β-Ga2O3(001)/Cu interface by r²SCAN => interface energy 2.00 J/m²
film of Ta2Ni(110) on WSi2(101) by r2SCAN+rVV10 => work of separation 4.94 J/m², shortest distance across 2.46 Å, contact potential -1.15 eV
film of cubic HfO2(110) (distorted by relaxation) on tetragonal MoO2(100) by r2SCAN+rVV10 (remark: this method missed its lab check) => static permittivity of the film's bulk crystal along the normal 31.9, electronic permittivity of the film's bulk crystal along the normal 4.93
amorphous Mg0.6Ti0.4O1.4 on Si by r²SCAN (remark: a learned potential made the glass; this method failed its lab check) => insulator density 3.265 g/cm³, insulator's optical permittivity 3.624
TiO2-ended cubic perovskite-structured BaTiO3(001) with a CuAu(101) overlayer by r2SCAN+rVV10 (remark: this method failed a lab check: a work of adhesion's change between two substrates) => work of separation 1.16 J/m², work of adhesion (at most twice the metal's surface energy) 1.16 J/m², contact angle 100 degrees
InGaP2(110)/α-FeSi2 interface by r²SCAN => interface energy 1.60 J/m²
Ga0.25Al0.75N–Ga0.9375Al0.0625N heterointerface (substrate: AlN(0001)) by HSE06 with spin–orbit coupling (remark: this method failed a lab check: barrier for holes) => hole barrier from the first layer into the second -0.702 eV
P-6m2 MoP(0001) on P2/c GdTaO4(001) by r2SCAN+rVV10 with HSE06 band edges (remark: this method failed a lab check: a barrier's change between two metals on one substrate; 4f levels left out) => electron barrier 1.78 eV, hole barrier 3.82 eV
Zn0.25Mg0.75S0.125Se0.875/MgS0.9375Te0.0625 on GaAs(001) by HSE06 with spin–orbit coupling => electron barrier from the first layer into the second 0.261 eV, hole barrier from the first layer into the second 0.185 eV, calculated first layer's gap 3.186 eV, calculated second layer's gap 3.631 eV
InAs(100)/ScGa interface by r²SCAN => interface energy -1.30 J/m²
film of rhombohedral Ga2O3(10-11) on HoN(100) by r2SCAN+rVV10 => work of separation 1.84 J/m², shortest distance across 1.97 Å, interface dipole 2.63 eV
amorphous Ba0.9La0.1O1.05 on GaN by r2SCAN with hybrid band edges (remark: a learned potential made the glass) => hole barrier -0.142 eV
CuGaTe2(103) on CuInTe2(103), lattice match 2 by r2SCAN+rVV10 with HSE06 band edges (remark: not checked against measurements) => valence offset (film less substrate) 0.07 eV, conduction offset (film less substrate) 0.44 eV
β-Ga2O3–β-AlGa0.75In0.25O3 heterointerface (substrate: β-AlGa0.75In0.25O3(001)) by a dielectric-dependent hybrid with spin–orbit coupling (remark: this method failed a lab check: barrier for holes) => hole barrier from the first layer into the second 0.135 eV
film of InSb(110) on Sr3Ti2O7(001) by r2SCAN+rVV10 => work of separation 0.41 J/m², shortest distance across 2.10 Å, interface dipole 1.82 eV
SiC(11−20) (4H type) with an Al(001) overlayer by r2SCAN+rVV10 (remark: this method failed its lab check) => work of separation 2.51 J/m², work of adhesion (at most twice the metal's surface energy) 2.39 J/m², contact angle 0 degrees; vs experiment: Al on SiC: work of adhesion 1.45 J/m² (1373 K, liquid metal)
AlN(000-1)/Y interface by r²SCAN => interface energy -0.02 J/m²
InPS4(100) on Pb2ZrTiO6(110) [perovskite (100)] by r2SCAN+rVV10 with HSE06 band edges => valence offset (film less substrate) -1.47 eV
film of CuAl(001) on CaHCl(001) by r2SCAN+rVV10 (remark: this method failed a lab check: work of separation) => work of separation 0.41 J/m²
P3121 BiPO4(0001) on P-3m1 La2O2Se(0001) by r2SCAN+rVV10 with HSE06 band edges => valence offset (film less substrate) -3.09 eV
monoclinic tungsten trioxide-structured WO3(010) with a Pd(111) overlayer by r2SCAN+rVV10 with HSE06 band edges => electron barrier 0.13 eV
AlGaAs2(100) [zincblende (110)] on Ga2AsP(112) [zincblende (110)], lattice match 4 by r2SCAN+rVV10 (remark: not checked against measurements) => valence offset (film less substrate) -0.04 eV, conduction offset (film less substrate) -0.06 eV
film of NiSb2(101) on CuSe2(101) by r2SCAN+rVV10 => work of separation 1.12 J/m², shortest distance across 2.46 Å, contact potential -0.48 eV
Sc0.7B0.3O1.5 on 4H-SiC by r2SCAN with hybrid band edges (remark: a learned potential made the glass) => hole barrier 2.459 eV